First-principles data

[r2SCAN+rVV10] Mn2PbCl6(11-20) surface (P-31m), thickness t = 12.9 Å: ionization energy = 6.44 eV
[r2SCAN+D3(BJ)-ATM] B2NP (Pmn21): electron effective mass = 0.62 m_0
[SOGGA] LiNaCs2Te2 (P-4m2), point defect I_Te, 1 out of 8: calculated maximum gap around the Fermi energy = 2.084 eV, calculated ε(lowest unoccupied) − ε(highest occupied) = 0.000 eV
[rev-vdW-DF2] Al4CuIr3La2 (C222), neutral point defect Cu_Al (site 1 of 3), supercell size: 30 atoms: density of states within about 0.4 eV of the Fermi energy = 0.624 states/eV per atom
[PBEsol] rock-salt CdS (Fm-3m), point defect Se_Cd, 1 out of 27: substitutional energy = 1.93 eV
[r²SCAN] Pb2AlZr5 (C2/c), point defect Ga_Al, 1 out of 4: density of states within about 0.4 eV of the Fermi energy = 0.877 states/eV per atom
[LDA+U] GdRu2B2 (Fddd): net magnetic moment μ = 1.41 μB per atom
[PBEsol] Pt2NiCu5 (P-4m2), Mn substituting for Cu (site 3 of 6), 10% Mn: density of states within about 0.4 eV of the Fermi energy = 0.716 states/eV per atom, electron spin polarization in an energy window around EF = -6.11 %, cell spin magnetic moment = 4.704 μ_B, largest on-site spin moment = 3.643 μ_B